DFT results

We ran r2SCAN+rVV10//rev-vdW-DF2 on the bond scission of adsorbed Ni(CO)₂ that gives Ni(CO)* and CO* on the Al-terminated (10-11) surface of Ni₂Al₃ (remark: the same calculation in rev-vdW-DF2 missed its lab check) and found that its forward activation barrier from the adsorbed reactant is 1.10 eV.
We ran RPBE//rev-vdW-DF2 on the surface reaction HCHO* → CH₂* + O* over Ir(111) in the presence of 3.1 adsorbed acac groups per nm² (1.61 nm² cell, acac: acetylacetonate) (remark: the layer rearranges into a higher form than its reference, and a lower one may exist; the layer has a lower arrangement that the search missed; the barrier may be too high, as the path starts above the reactants' lowest state; the search may have missed a lower arrangement of the layer; the reactant is unbound in this method, so this means little) and found that its forward activation barrier from the adsorbed reactant is 1.85 eV.
When random substitution of copper by titanium in Cu (Fm-3m) (N_defects/N_sites = 5.8/100) is calculated with GGA-PBEsol, the minimum interatomic distance r_min for Ti-Ti pairs is 2.62 Å, the d_min(Ti–Cu) is 2.51 Å and the minimum interatomic distance r_min for Cu-Cu pairs is 2.46 Å.
We ran rev-vdW-DF2 on adsorbed SiH₃SiH₂ on the Si-terminated tetragonal-phase MoSi₂(112) slab with a preadsorbed (CH₃)₃CN coverage of 2.4 nm⁻² (A = 1.65 nm²) (remark: this method missed its lab check on clean surfaces; the clean surface's cell may differ in width) and found that its change in adsorption energy relative to the clean surface (positive = weaker binding) is 0.49 eV.
When an O vacancy with added N near the interface of amorphous Al2O3 on bixbyite In2O3(001) (1.2 Å into the amorphous Al2O3 from interface 1) is calculated with r²SCAN (remark: one site in one model; a lower structure may be missing; includes a wider rearrangement of the stack; not checked against measurements), the binding energy relative to an isolated N atom with the Fermi level at midgap of bixbyite In₂O₃ (positive = bound) is 1.81 eV.
We ran DD-r2SCAN on the V_O defect in O4 Si1 Zr1 (I4₁/amd) (spin magnetic moments of 1 and 0 μB in charge states +1 and 0, respectively) (remark: one charge is never the lowest (negative U)) and found that its (+1/0) defect level above the top of the valence band is 3.84 eV and its donor ionization energy (+1/0) is 3.84 eV.
We ran HSE06 on r2SCAN geometries on Be-substituted BP (F-43m, B-site dopant fraction 6.25%, dopant concentration 2.7×10²¹ cm⁻³) (periodically doped with neutral impurities, r2SCAN cell parameters from before doping, excluding SOC) (remark: not checked against measurements; the Fermi level is uncertain) and found that its E_V − E_F is 0.526 eV and its height of the conduction-band minimum (CBM) above the Fermi energy is 2.302 eV.
When an O atom (bonded to 3 Ga; 2.82 Å from the defect) at an O vacancy holding one H (charge -1; as H on metal; the missing O was bonded to 2 Ga and 1 Zn; nearest metals Ga at 1.6 Å, Zn at 2.0 Å, Ga at 2.9 Å, Zn at 3.0 Å and Zn at 3.3 Å) in non-crystalline Ga-Zn oxide of metal composition Ga:Zn = 1:5 is calculated with HSE06 on r2SCAN geometries (remark: such values missed their lab check; a learned potential made the glass; metals trap two of the electrons, and in HSE06 such forms are almost never as stable as charge +1), the ¹⁷O quadrupolar coupling constant C_Q is 5.96 MHz.
We ran ωB97M-V/SMD//B3LYP-D4 on OH⁻ attack on an AlCl₂(H₂O)-NH₂ cluster representing AlN with Al–N bond rupture in aqueous medium (3 extra explicit H2O, [etchant] = 1 M, hydrolysis pathway) (remark: this method missed its lab check; the metal has fewer neighbors than in many solids, so may react far more easily than its film; the metal may hold too few waters; ωB97M-V's barriers on metals are below measured ones) and found that its overall free-energy barrier ΔG‡ (25 °C, largest climb from the reactants or any earlier minimum) is 29.8 kJ mol⁻¹ and its log10 of the Eyring rate constant per bond (s⁻¹) at 25 °C and 1 M etchant is 7.6.
When a C atom (in C12H29N3Ta; bonded to 2 H, N and C; one of 4 alike) of the adsorbed product of the step O-H* + Ta(NtBu)(NEt2)3 → O-Ta(NtBu)(NEt2)2* + HNEt2 on amorphous InGaZnO4 with 6.9 OH per nm² (coverage 0.86 per nm²) is calculated with r2SCAN on r2SCAN+rVV10 geometries (remark: one small patch, and a learned potential made the glass; the surface is metastable, as it has a lower form; the product may have lower forms), the ground-state q_Bader(C) is 0.33 e, the Bader charge of C with the core hole (hole charge included) is -0.76 e, the adsorbate Bader electron gain in the core-hole state (overstates charge transfer) is 0.16 and the difference between the highest and lowest initial-state C 1s shifts of like atoms is 0.37 eV.
When an ordered monolayer of the carboxylic acid C12H24O2 (R-COOH → RCOO* + H*, R = undecyl, H* on a surface anion) on bare SnO₂(110) in the rutile structure (3.11 molecules/nm², 2 per cell) is calculated with rev-vdW-DF2 (remark: this kind of calculation missed its lab check; sensitive to the slab's thickness; such changes were mostly too negative), the coating-induced work function change Δφ from the vacuum level shift under flat-band conditions is -1.74 eV.
We ran DD-r2SCAN on a nearest-neighbor Ge_Si–B_Si pair in α-quartz SiO₂ (P3₂21) (net spin moment: 2 μB for charge +1, 1 μB for charge 0, metastable defect configuration for charge 0) (remark: such values missed their lab check) and found that its vertical optical emission energy, conduction band to defect, charge +1 before capture is 6.68 eV, its E_opt (vertical), electron photoionization to the conduction band from charge 0 is 10.53 eV and its vertical optical ionization energy, hole to the valence band, initial charge state +1 is 3.90 eV.
When a single B atom inserted into amorphous TiSi (in one cell, at the highest saddle of the easiest endless path, with nearby atoms Si 1.96, Ti 2.06, Ti 2.21, Ti 2.28, Ti 2.33 Å away, without zero-point energy) is calculated with RPBE on rescaled r2SCAN geometries (remark: not checked against measurements; the chain of hops may not join up in DFT; for H in metallic glasses such barriers are mostly above the measured ones; a learned potential made the glass), the permeation activation energy per atom, referred to the α-rhombohedral B reference state is 1.46 eV and the diffusivity activation energy (E_a) is 2.03 eV.
When CoCp(CO)2 adsorbed on GaN(0001), with OH on three in four of the top Ga atoms and H2O on the rest (molecular adsorption, coverage 0.95 nm⁻²) is calculated with r2SCAN+rVV10 (remark: the slab has an unscreened polarization field; the surface is metastable, as it has a lower form), the shortest O-H···O hydrogen bond length, from surface H to acceptor O is 2.25 Å, the largest adsorption-induced change in Co-C bond length is -0.041 Å and the largest change in C-C bond length on adsorption is -0.026 Å.
We ran r2SCAN molecular dynamics on the recoil ejection of O from the surface of initially clean Ge(100)-p(2×2) (asymmetric dimers) with 0.8 O/nm² added (outermost O atom with 2 O-Ge bonds to the surface, 7.036 eV recoil along the outward surface normal, 1.28 nm² cell, 0 K, single trajectory) and found that its vertical rise Δz of O at 82.37 fs is 3.52 Å.
We ran r2SCAN on HSE06 geometries on a nearest-neighbor V_In–P_In pair in zinc-blende InP (F-43m) (charge 0, spin 1/2, about Cs symmetry, nucleus: P with 4 P at 2.18 to 2.27 Å, part of the defect, 6.6 Å from the atom with the most spin) (remark: a lower, rearranged state exists) and found that its N↑ − N↓ in the atom's Voronoi cell is 0.000 electrons.